Q: What does rev-vdW-DF2 give for Sn in place of one Rh atom 3.3 Å below the Si-terminated MnP-type RhSi(011) surface (axes b < a < c) (remark: this method missed its lab check on pure metals; a whole plane shifted sideways, so it may depend on the slab's size)?
A: The energy change on replacing one rhodium atom with tin (source: solid α-tin, sink: solid rhodium) is 2.86 eV.

Task: estimate the r²SCAN+rVV10 result for wurtzite GaN with Ca on 16.7% of the cation sites and Hf on 16.7% of the cation sites ((0001) film at 0% biaxial strain, one quasi-random Ga32Ca8Hf8N48 cell).
Answer: density ρ 6.274 g cm⁻³, effective polar phonon frequency normal to the c axis 494 cm⁻¹ and effective polar phonon frequency along the c axis 429 cm⁻¹

Task: estimate the ωB97M-V//ωB97X-D3(BJ) result for gaseous GeCl2(CO) (name: carbonyldichlorogermanium).
Answer: rms radius of the anion orbital holding the extra electron after geometry relaxation 2.1 Å

Task: estimate the HSE06 on r²SCAN geometries result for the P63mc phase of ZnO incorporating 2.6×10²¹ Cd atoms per cm³ in place of 6.25% of its Zn atoms (periodic neutral impurities, r2SCAN lattice of the undoped host, spin-orbit coupling neglected) (remark: not checked against measurements).
Answer: doping-induced valence band edge shift (aligned at the host cores) 0.063 eV, unfolded spectral weight of the valence band maximum 92 %, Cd share of the VB edge 2.9 %, doping-induced conduction band edge shift (aligned at the host cores) -0.078 eV, spectral weight retained by the conduction band edge 99 % and Cd character of the CBM 6.7 %

Q: What does DD-PBE0 give for F on O's site in amorphous InGaZnO4 (cooled at 270 K/ps) (at an O site originally bonded to Zn at 1.89 Å, Zn at 1.95 Å, Zn at 2.10 Å, In at 2.17 Å) (remark: a learned potential made the glass; not checked against measurements; one site in one model; includes a lasting rearrangement of the glass)?
A: The (+/-) thermodynamic transition level below the conduction band edge is 0.28 eV.

Q: What does r2SCAN give for a pair made of a C antisite on the Si site and O in an interstitial position in 4H-SiC (4H polytype, charge 0, C1 symmetry, local vibrational mode: the 2nd highest of 6) (remark: may lie within the host's longitudinal optical band)?
A: The fractional contribution of the defect's carbon atom to the kinetic energy of the mode is 0.50, the mode KE fraction on one C (1.41 Å from defect O) is 0.24, the proportion of the vibrational mode's kinetic energy localised on one carbon atom 1.64 Å from the defect's carbon is 0.11, the proportion of the vibrational mode's kinetic energy localised on one carbon atom 1.69 Å from the defect's carbon is 0.03, the proportion of the vibrational mode's kinetic energy localised on one carbon atom 1.70 Å from the defect's carbon is 0.03 and the polar angle θ of the displacement relative to c (defect C) is 74 degrees.

Task: estimate the B2GP-PLYP-D3(BJ)//ωB97X-D3(BJ) result for gaseous SeO2Cl (name: chlorodioxoselenium).
Answer: adiabatic EA 4.54 eV

Q: What does LAK on r²SCAN geometries give for Mo-doped β-Ga2O3 (C2/m, 2.5% of Ga sites substituted, 9.5×10²⁰ cm⁻³) (ordered array of neutral impurities, 6 nearest-neighbor O, pure host's r2SCAN lattice, spin-orbit coupling neglected) (remark: not checked against measurements)?
A: The Mo character of the CBM is 0.7 % and the spin splitting at the bottom of the conduction band (E_minority − E_majority) is 0.012 eV.

Q: What does BEEF-vdW on rescaled rev-vdW-DF2 geometries give for Al/Sc-terminated Al3Sc(111) with one Al atom 4.9 Å below the surface replaced by In (remark: the same calculation in rev-vdW-DF2 missed its lab check on pure metals)?
A: The In-on-Al defect formation energy E_f (chemical potentials: gas-phase InH3 − 3/2 H2 for In, elemental solid for Al) is -1.43 eV.

Q: What does transition-state theory on ωB97M-V//r²SCAN+rVV10 give for the reaction AlMe2(OiPr) → AlC4H10O* + CH3* (AlMe2(OiPr) = isopropoxodimethylaluminium) on a-SiO2 with a surface OH coverage of 4.1 per nm² (lateral cell area 1.45 nm², under 10 Pa of gas) (remark: r2SCAN+rVV10 missed its lab check on sticking probabilities; one patch of a glass that a learned potential made; the adsorbed and transition states count from slightly different forms of the surface; the slab has a lower form; with estimated vibrations)?
A: The log10[k(250 °C)/s⁻¹] for the adsorbed precursor state reacting is -22.1.

Q: What does r²SCAN-D4//ωB97X-D3(BJ) give for the gas-phase dissociative electron attachment e⁻ + GaH2(OiPr) → GaH2⁻ + OiPr (remark: not checked against measurements)?
A: The 0 K thermochemical limit for the reaction is 2.78 eV.

Q: What does r²SCAN+rVV10 give for a substrate-free HfO2 film with a thickness of 6 cation layers, cut parallel to the (001) plane of the polar Pca21 crystal (polar axis along c, 1×2 cell, OH⁻ added to the positive face and H⁺ to the negative face, 2 of each per 52 Å² cell) (remark: not checked against measurements)?
A: The average cation–OH bond length for 2-fold coordinated OH on the positive polar surface is 2.19 Å and the average Bader charge q_B of OH bridging 2 cations on the positively polarised face is -0.68 e.

Q: What does RPBE//r²SCAN+rVV10 give for the etch reaction Co(s) + 3 CO(g) → Co(CO)3(g) of Co bulk crystal (P63/mmc) (remark: only r2SCAN+rVV10 has a lab check's verdict)?
A: The overall reaction energy per atom removed is -0.74 eV.

Task: estimate the r2SCAN result for an isolated 0.34 nm thick (110) slab of PtAl (P2_13) (6-atomic-layer slab, Al-terminated on both sides, unrelaxed spacing of 0.65 Å to the subsurface Al/Pt layer, T = 300 K, transport along [001]) (remark: not checked against measurements).
Answer: ballistic electrical conductance per unit width with a rigid -0.2 eV shift of the Fermi level 4.44 G₀/nm, ballistic electrical conductance per unit width with a rigid -0.1 eV shift of the Fermi level 4.48 G₀/nm, ballistic electrical conductance per unit width with a rigid +0.1 eV shift of the Fermi level 4.86 G₀/nm and ballistic electrical conductance per unit width with a rigid +0.2 eV shift of the Fermi level 4.33 G₀/nm

Task: estimate the transition-state theory on ωB97M-V//r²SCAN+rVV10 result for the reaction C5HF6O2* + H2 → Hhfac + H* at a full inhibitor layer of hexafluoroacetylacetone (enol) (bound by Hhfac + OH* → C5HO2F6* + H2O; 2.7 per nm²) on a-Al2O3 with a surface OH coverage of 7.2 per nm² (lateral cell area 1.11 nm², under 10 Pa of gas) (remark: r2SCAN+rVV10 missed its lab check on layers' densities and losses; one patch of a glass that a learned potential made; the slab has a lower form).
Answer: log10 of the reverse rate constant in s⁻¹ at 250 °C 12.1 and log10 of the reaction probability at 250 °C -21.0

Task: estimate the r²SCAN+rVV10 result for the (-111) surface of monoclinic ZrO2, bare at first, then loaded with 1.5 HF per nm² (surface unit cell of 1.33 nm²).
Answer: q_H from Bader charge analysis, averaged over added H with 1 O in the first coordination shell 0.59 e and mean H-O bond length for added hydrogen bonded to 1 O 0.963 Å

Q: What does PBE0-D3(BJ)/SMD//B3LYP-D4 with no outer waters give for the aqueous conversion of [MoO(HO2)(O2)2(H2O)]⁻ (roughly pentagonal bipyramidal, singlet, ligand bound by 5 O, protonated at O) to [MoO(HO2)(O2)2]⁻ (pentagonal pyramidal, singlet, ligand bound by 5 O, protonated at O) (balanced by liquid water; ligand, in any protonation state: peroxide) (remark: not checked against measurements)?
A: The standard-state Gibbs free energy change (25 °C) is -13.2 kJ mol⁻¹.

Task: estimate the r²SCAN+rVV10 result for HfO2 in the tetragonal P42/nmc phase with 6.25% silicon substitution on the cation sublattice (coherent with the (111) plane of the polar phase at +2% biaxial strain, in its own most stable orientation, one SQS supercell (Hf30Si2O64)) (remark: the tetragonal cell is distorted, and is tetragonal only on average).
Answer: effective coordination number of Si 4.0, mean bond distance of Si to its bonded neighbours 1.666 Å, effective coordination number of Hf 6.4, mean bond distance of Hf to its bonded neighbours 2.122 Å, effective coordination number of O 3.0 and mean bond distance of O to its bonded neighbours 2.064 Å

Task: estimate the TASK on r²SCAN geometries result for In-doped SiGe (F-43m, 2.2×10²⁰ cm⁻³, 0.926% of Ge sites substituted) (ordered alloy, periodic dopants in charge state q = 0, undoped lattice parameters from r2SCAN, w/o SOC) (remark: the same calculation in HSE06 missed its lab check).
Answer: calculated band gap change of the undoped host at the same hole concentration in a jellium background 0.005 eV, optical mass of the pristine host at the same hole density with compensating jellium 0.264 m₀ and unscreened plasma energy of the pristine host with as many holes and a uniform compensating background charge 1.06 eV

Q: What does r²SCAN ΔSCF give for the nearest metal to an H on metal at an O vacancy holding one H (charge +1) in a-GaZnO (Ga:Zn = 5:1) (remark: not checked against measurements; a learned potential made the glass; some sites include a lasting rearrangement of the glass)?
A: The Ga 2p ΔBE spread (1σ over the 6 selected sites that are Ga) is 0.18 eV.

Task: estimate the r²SCAN-D4//ωB97X-D3(BJ) result for the gas-phase dissociative ionization e⁻ + c-C3F6O → C2F3O⁺ (SMILES F[C]1OC1(F)F) (rearranged) + CF3 + 2 e⁻ (parent molecule: hexafluoropropylene oxide).
Answer: 0 K thermochemical limit for the reaction 11.83 eV

Task: estimate the r²SCAN+rVV10 result for the band of the antisymmetric Al-N stretch of NH bonded to three Al (mixed with the skeletal bend at NH bonded to three Al; skeletal bend at Al bonded to four N; 9 modes per cell) on (NH2 + H)/AlN(10-10) at full coverage (one NH2 atop each surface Al, one H atop each surface N) (0.9 nm² supercell).
Answer: intensity-weighted centroid of the harmonic frequencies 656 cm⁻¹ and harmonic freq. (deuterated, H → D) 617 cm⁻¹

Task: estimate the PBEsol on r²SCAN+rVV10 geometries result for Al on the Hf sublattice paired with a missing O atom at the 180° ferroelectric domain wall on (100) in polar orthorhombic (Pca2₁) HfO2 (defect complex of charge +1 at (0, 0, 0) and (0.25, -0.25, 0.25) in the paraelectric parent cell, 3-coordinated O site, one per 51 Å² of wall, tetragonal pattern unreversed, polar layers unshifted, oxygen staying within its cation tetrahedron as the wall advances) (remark: not checked against measurements; depends on the cell's width).
Answer: activation energy for motion of an equal area of pristine domain wall 0.321 eV

Q: What does r²SCAN with HSE06 band edges give for Ga on the Zn site in Zn2SnO4 (P4_122) (Wyckoff site 4a, coordination number 6 with O ligands, mean distance 2.13 Å, optimal growth conditions for this dopant, elemental-referenced chemical potentials -1.2 eV (Ga) and -0.48 eV (Zn)) (remark: not checked against measurements)?
A: The defect formation energy of the +1 charge state for E_F at the valence band edge is -2.86 eV and the defect formation energy E^f for a mid-gap Fermi level is -1.22 eV.

Q: What does LDA give for beryllium-doped Hf0.5Zr0.5O2 in the polar Pca2_1 phase, Be on 3.12% of cation sites with compensating V_O on 1.56% of O sites ((001) epitaxial film, 0% biaxial strain, alloy modeled by one Zr16Hf15BeO63 SQS) (remark: not checked against measurements)?
A: The average clamped static dielectric constant is 22.5, the low-frequency dielectric constant along the growth direction at constant strain is 23.7, the average high-frequency dielectric constant ε_∞ is 5.23, the ε_aa(0) at fixed strain, a being the long axis is 19.5, the static relative permittivity ε_r along the b axis at constant strain is 24.4 and the κ along the polar axis c (static, fixed strain) is 23.7.

Q: What does RPBE//rev-vdW-DF2 give for the dissociation of Rh(cyclo[C(CHCH3)CHCHCHCH])(CHD)* into Rh(CHD)* and cyclo[C(CHCH3)CHCHCHCH]* on the Rh(111) surface (chd: 1,3-cyclohexadiene) (remark: the barrier may be far too high, as the path may not begin at the reactant's lowest pose; the saddle is mainly another motion than the bond's breaking)?
A: The reaction barrier measured from the adsorbed reactant is 0.81 eV.

Task: estimate the r2SCAN result for an O atom (neighbours In at 2.10 Å (which has 6 O), In at 2.12 Å (4 O), In at 2.18 Å (6 O); 3.3 Å from the defect) at an O vacancy (charge +1; the missing O was bonded to 2 In and 2 Zn; nearest metals Zn at 1.9 Å, In at 2.0 Å, In at 2.1 Å, Zn at 2.3 Å and Zn at 3.1 Å) in a-InZnO (In:Zn = 1:1) (remark: a learned potential made the glass; it may ionize in a larger cell; this form is never the stable one in HSE06).
Answer: s-like net spin within the atom's PAW radius 0.004 electrons and p-orbital spin population in the atom's PAW sphere 0.049 electrons

Task: estimate the r²SCAN-D4//ωB97X-D3(BJ) result for BCl3 + Al(C2H5)3 → BCl2CH2CH3 + Al(C2H5)2Cl (gas-phase ligand exchange) (remark: not checked against measurements).
Answer: enthalpy change from reactants to products at 298 K -126.2 kJ mol⁻¹

Task: estimate the B2GP-PLYP-D3(BJ)//ωB97X-D3(BJ) result for the gas-phase dissociative ionization e⁻ + InH2Et → InHEt + H⁺ + 2 e⁻ (remark: not checked against measurements).
Answer: 0 K thermochemical limit for the reaction 16.49 eV

Q: What does rev-vdW-DF2 give for the band of the symmetric N-H stretch of NH2 bonded to Si (one mode per cell) at the reacting site before the step N-MoF5* + NH3 → N-MoF4(NH2)* + HF (earlier: MoF6 binds at N-H and loses F as HF; one surface proton had also moved) on (0001) surface of β-Si3N4 bearing 6.0 NH2 and 6.0 NH per square nanometer (1.5 nm² supercell)?
A: The average length of the bonds undergoing the stretching vibration is 1.021 Å.

Q: What does ωB97M(2) with measured sublimation enthalpies give for the reaction Ru(tmm)(CO)3(g) + 11/2 O2(g) → Ru(s) + 4 CO2(g) + 3 CO(g) + 3 H2O(g) (tmm: trimethylenemethane) (remark: the same calculation in ωB97M-V missed its lab check)?
A: The ΔH_r at 298 K is -22.38 eV.

Task: estimate the HSE06 on r²SCAN geometries result for an O atom (bonded to 1 In and 2 Ga; 2.82 Å from the defect) at an O vacancy holding one H (charge +1; as H on metal; the missing O was bonded to 1 In and 3 Ga; nearest metals Ga at 2.1 Å, Ga at 2.1 Å, In at 2.2 Å, Ga at 2.4 Å and Ga at 3.2 Å) in amorphous In-Ga oxide (In:Ga = 1:2) (remark: such values missed their lab check; a learned potential made the glass).
Answer: C_Q (e²qQ/h) of ¹⁷O 5.19 MHz